DFT results

## Na2PbHfSi2O8 (P-3m1)
HSE06 results
magnetization M: 0.00 μB/atom

## Mn2SnVO6 (P1, triclinic)
r2SCAN+U results
magnetization M: 0.00 μB/atom